First-principles data

| formula | system | functional | remark | result |
|---|---|---|---|---|
| bare W(110) | reaction MoO2Cl2 → MoO2Cl* + Cl* at a full inhibitor layer of acetylacetone (enol) (bound by Hacac → C5H7O2* + ½ H2; 2.7 per nm²), 1.48 nm² cell, gas at 10 Pa | transition-state theory on rev-vdW-DF2//r2SCAN+rVV10 | not checked against measurements; from a constrained structure, not a true saddle; the top may be a constrained point on the way into the layer; with estimated vibrations | log10 of the first-order rate constant for reaction of the adsorbed species, in s⁻¹, at 400 °C 5.2 |
| dissociation of adsorbed CH3CHOH into adsorbed CH3CHO and H on Co(0001) | - | r2SCAN+rVV10//rev-vdW-DF2 | the same calculation in rev-vdW-DF2 missed its lab check | barrier height from the adsorbed reactant to the transition state 0.72 eV |
| gas-phase reaction EtCpH → cyclo[C(CHCH3)CHCHCHCH] + H2 | EtCpH: 1-ethylcyclopentadiene | r2SCAN+rVV10//PBE0-D3(BJ) | not checked against measurements | molar reaction enthalpy at 298 K 101.1 kJ/mol |
| the gas-phase protolysis TaBr5 + HCOOH → Ta(HCOO)Br4 + HBr | - | ωB97M-V//ωB97X-D3(BJ) | this method missed its lab check on activation energies | singlet TS enthalpy relative to isolated reactants (T = 298 K) -9.6 kJ/mol |